Within HISS, a N self-interstitial (N_i) in AlN (spin magnetic moments of 1 and 0 μB in charge states 0 and -1, respectively) (remark: other motions may carry the capture; such barriers missed their lab check, and real ones can be far lower) is found to have an electron capture barrier from Marcus theory (initial charge state 0) of 0.73 eV. Within HSE06, a Ni substitutional on In (NiIn) in InP (spin magnetic moments of 3 and 2 μB in charge states 0 and -1, respectively) (remark: a real capture probably passes through an excited state; such barriers missed their lab check, and real ones can be far lower) is found to have an electron capture barrier from Marcus theory (initial charge state 0) of 1.42 eV and a Marcus activation energy for hole capture by the defect in charge state -1 of 0.00 eV. Within HISS, a Sb–Te defect pair (SbSi–TeSi) in Si (spin magnetic moments of 1 and 0 μB in charge states +2 and +1, respectively) (remark: it has rearranged away from the named sites; the pair isn't bound at some charges; other motions may carry the capture; one vibration describes it poorly; such barriers missed their lab check, and real ones can be far lower) is found to have an electron capture barrier from Marcus theory (initial charge state +2) of 0.12 eV. A Si–H defect pair (Si_C–H_i) in 4H-SiC (at the k site of the C sublattice, magnetization 0 μB (charge state +1) and 1 μB (charge state 0), metastable geometry in charge state 0) was studied in r2SCAN (remark: one charge is never the lowest (negative U); such barriers missed their lab check, and real ones can be far lower), where its electron capture barrier from Marcus theory (initial charge state +1) equals 0.02 eV, its classical barrier to hole trapping by the defect in charge state 0, from configuration-coordinate curves equals 0.49 eV and its Marcus activation energy for hole capture by the defect in charge state 0 equals 0.63 eV. A Ga substitutional on Zr (GaZr) in monoclinic ZrO2 (spin magnetic moments of 1 and 0 μB in charge states 0 and -1, respectively) was studied in HISS (remark: the same atoms are lower as another defect; the carrier changes its orbital on the way; such barriers missed their lab check, and real ones can be far lower), where its electron capture barrier from Marcus theory (initial charge state 0) equals 1.62 eV. P on Ge's site next to a vacancy of Ge in zinc-blende SiGe (space group F-43m) (an ordered alloy, net spin 1 μB at charge 0 and 0 μB at charge -1) was studied in HSE06 (remark: the same atoms are lower as another defect; it has rearranged away from the named sites; other motions may carry the capture; the carrier changes its orbital on the way; one vibration describes it poorly; such barriers missed their lab check, and real ones can be far lower), where its electron capture barrier from Marcus theory (initial charge state 0) equals 0.10 eV. Within HSE06, a S–H defect pair (S_O–H_i) in monoclinic Ga2O3 (O site, CN = 3 (Ga), d_avg = 1.91 Å, M = 1 μB (q = +2), 0 μB (q = +1)) (remark: one charge is never the lowest (negative U); the pair isn't bound at some charges; such barriers missed their lab check, and real ones can be far lower) is found to have an electron capture barrier from Marcus theory (initial charge state +2) of 1.38 eV. Within HSE06, a vacancy of O in ZrSiO4 (space group I41/amd) (net spin 0 μB at charge +2 and 1 μB at charge +1) (remark: one charge is never the lowest (negative U); other motions may carry the capture; one vibration describes it poorly; such barriers missed their lab check, and real ones can be far lower) is found to have an electron capture barrier from Marcus theory (initial charge state +2) of 0.03 eV. Within DD-r2SCAN, a Ca–P defect pair (CaGa–PN) in GaN (M_tot = 0 μ_B at q = +1, M_tot = 1 μ_B at q = 0, metastable state at q = 0) (remark: a lower electronic state was found; the carrier changes its orbital on the way; one vibration describes it poorly; such barriers missed their lab check, and real ones can be far lower) is found to have an electron capture barrier from Marcus theory (initial charge state +1) of 0.03 eV, a classical barrier to hole trapping by the defect in charge state 0, from configuration-coordinate curves of 0.19 eV and a Marcus activation energy for hole capture by the defect in charge state 0 of 0.07 eV. Within r2SCAN, F on O's site next to Hf on Si's site in alpha-quartz SiO2 (space group P3221) (net spin 0 μB at charge +1 and 1 μB at charge 0, in a metastable form at charge 0) (remark: it has rearranged away from the named sites; one charge is never the lowest (negative U); other motions may carry the capture; one vibration describes it poorly; from an extrapolated curve; such barriers missed their lab check, and real ones can be far lower) is found to have a Marcus activation energy for hole capture by the defect in charge state 0 of 1.98 eV. A Co substitutional on Al (CoAl) in rhombohedral LaAlO3 (space group R-3c) (M_tot = 0 μ_B at q = 0, M_tot = 1 μ_B at q = -1, metastable state at q = -1) was studied in HSE06 (remark: a lower electronic state was found; such barriers missed their lab check, and real ones can be far lower), where its electron capture barrier from Marcus theory (initial charge state 0) equals 0.18 eV, its classical barrier to hole trapping by the defect in charge state -1, from configuration-coordinate curves equals 0.78 eV and its Marcus activation energy for hole capture by the defect in charge state -1 equals 0.65 eV. A Li–Li defect pair (LiZn–LiZn) in InGaZnO4 (space group P2/m) (ordered cation arrangement, net magnetization 1 μB (q = -1), 0 μB (q = -2)) was studied in r2SCAN (remark: the pair isn't bound at some charges; the carrier changes its orbital on the way; from an extrapolated curve; such barriers missed their lab check, and real ones can be far lower), where its electron capture barrier from Marcus theory (initial charge state -1) equals 0.01 eV, its classical barrier to hole trapping by the defect in charge state -2, from configuration-coordinate curves equals 0.13 eV and its Marcus activation energy for hole capture by the defect in charge state -2 equals 0.14 eV.